Calculated properties

Within AM05, Be2Sn2PAs3 in C2 (+3% biaxial strain in the (001) plane) is found to have a calculated electronic band gap of 0.6 eV. TiCuZn in P4mm was studied in PET-OMat-S (machine-learned potential), where its cell volume per atom equals 14 A^3/atom. Within r²SCAN+D3(BJ), SrCa2F6 in P-31m is found to have an E_f of -4.2 eV atom⁻¹. MgInCu4 in F-43m was studied in DFT (r2SCAN), where its resistivity ρ at 300 K equals 9 uOhm cm.